Computed values

compound & case & method & zero-point correction to the reaction energy (from the separated reactants to the separated products) [eV] \\
\hline
OH/Si(111) at 1 ML coverage (one OH on every topmost Si) & etch step (*Si)3Si(OH) + HBr(g) → (*Si)3SiBr + H2O(g) (HBr replacing OH), 1.15 nm² cell & r2SCAN+rVV10 & 0.06 \\